Calculated properties

Formula & Space group & System & Method & Remark & Result \\
\hline
α-cristobalite SiO2(101) with 4.9 single silanols per nm² & - & band of the bend of OH bonded to Ga (2 modes per cell) at the reacting site before the step Ga-O-H* + HfCl4 → Ga-O-HfCl3* + HCl (earlier: GaMe3 binds at O-H and loses Me as CH4, then H2O replaces the grafted group's Me with OH, releasing CH4 (twice)), 1.6 nm² cell & r²SCAN+rVV10 & - & contribution of the assigned motion to the band 62 % \\
monoclinic HfO2 & P21/c & S on O's site next to Sn on Hf's site, charge -1, spin 1/2, on the O site with 3 Hf at a mean 2.08 Å, about C1 symmetry, nucleus: O with 3 Hf at 2.14 to 2.22 Å, 1 Sn at 2.20 Å and 1 O at 2.46 Å, 2.2 Å from the atom with the most spin & HSE06 & this charge is never the stable one & ¹⁷O A_iso -127 MHz; A_dip(¹⁷O) (A∥ = A_iso + 2A_dip) -12.9 MHz; e²qQ/h for ¹⁷O -1.08 MHz; nuclear quadrupole coupling asymmetry η 0.37; Voronoi atomic spin population ρ 0.099 electrons; s-orbital spin population in the atom's PAW sphere 0.014 electrons \\